PET-OMat-S (machine-learned potential) gives LaAgPb in P63mc a cell volume per atom of 28.1 Å^3/atom.
HSE03 predicts that Sr2AuIn3 in Cm has a DOS within ~0.4 eV of E$_F$ of 0.422 states/eV per atom.